Computed values

Q: What does vdW-DF3-opt2 give for the neutral V_In defect in In1 Ir2 Sc1 (Fm-3m) (32 atoms per supercell, pure elements as reference)?
A: The ΔEf is 3.21 eV.

Q: What does PET-OMat-S (machine-learned potential) give for a (100)-oriented surface of orthorhombic perovskite CaVO3 (8.0 Å thick)?
A: The E_surf is 0.91 J/m2.

Task: estimate the r2SCAN+rVV10 result for the Pb_Al defect in Al2 Ti3 Zn1 (P4/mmm) (1 out of 18).
Answer: energy of substitution 1.10 eV

Task: estimate the SevenNet-0 (machine-learned potential) result for the neutral V_C defect in C1 Hf3 Si1 (Cmcm) (30 atoms per supercell, pure elements as reference).
Answer: ΔEf 2.24 eV

Q: What does DFT (r2SCAN) give for a (10-10)-oriented surface of Ir1 Ru2 Sc3 (P-3m1) (3.9 Å thick)?
A: The density of states within about 0.2 eV of the Fermi energy is 0.675 states/eV per atom.

Q: What does r2SCAN+rVV10 give for PdZn3 (C2/m)?
A: The density of states within about 0.4 eV of the Fermi energy is 0.269 states/eV per atom.

Task: estimate the DFT (PBEsol) result for Al2 Cu1 Sc3 (P4/mmm).
Answer: calculated energy gap 0.00 eV

Q: What does DFT (r2SCAN) give for Al5 Nb3 (P4/mmm)?
A: The density of states within about 0.4 eV of the Fermi energy is 0.401 states/eV per atom.

Task: estimate the r2SCAN+D3(BJ)-ATM result for Br6 Cu2 Ir1 (R-3).
Answer: density of states within about 0.4 eV of the Fermi energy 0.644 states/eV per atom, near-EF spin polarization -64.22 % and maximum spin magnetic moment on a single atom 0.285 μ_B

Q: What does hybrid DFT (HSE06) give for a (11-20)-oriented surface of Ba1 Cu1 Sr2 (R-3m) (6.5 Å thick)?
A: The density of states within about 0.2 eV of the Fermi energy is 1.128 states/eV per atom.

Q: What does AM05 give for a (101)-oriented surface of Ba5 Ca1 Mg4 (P4/mmm) (12.7 Å thick) (remark: doubtful)?
A: The density of states within about 0.2 eV of the Fermi energy is 0.975 states/eV per atom.

Task: estimate the HSE06+D3(BJ) result for the neutral V_W defect (6-fold site) in S7 Ta2 Te1 W2 (P1) (24 atoms per supercell, pure elements as reference) (remark: doubtful: it includes the strain energy of another functional's geometry).
Answer: ΔEf 4.99 eV

Q: What does DFT (r2SCAN) give for LaAuCu4 (F-43m)?
A: The a is 7.238 Å.

Q: What does PET-OMat-S (machine-learned potential) give for Fe1 Mn5 (P-6m2)?
A: The mean atomic volume is 10.8 Å³ per atom.

Q: What does HSEsol give for a neutral Ni-on-Pt antisite (next to 4 Fe, 4 Ni and 4 Pt) in Fe2Pt3Ni3 (F222) (32-atom cell)?
A: The maximum spin magnetic moment on a single atom is 3.667 μ_B.

Task: estimate the PET-OMat-S (machine-learned potential) result for Ag1 Al1 S1 Te1 (Cc).
Answer: Debye temperature derived from elastic moduli 225.2 K